At the r²SCAN, for the best-conducting or the mean polarisation level, Cd3Ni2InO6 (C2/m) shows an energy of the lowest plasmon for the best-conducting or the mean polarisation of 1.69 eV.